First-principles data

Task: estimate the LAK on r²SCAN geometries result for a Zn atom (bonded to 4 O; 2.77 Å from the defect) at interstitial H (charge -1; as H on metal; nearest metals In at 1.8 Å, Ga at 2.7 Å, Zn at 2.8 Å, Ga at 3.1 Å and In at 3.3 Å) in InGaZnO₄ in a low-density amorphous state at 4.75 g/cm³ (remark: such values missed their lab check; a learned potential made the glass; usually not the lowest form at this charge).
Answer: zinc-67 quadrupolar coupling C_Q 36.5 MHz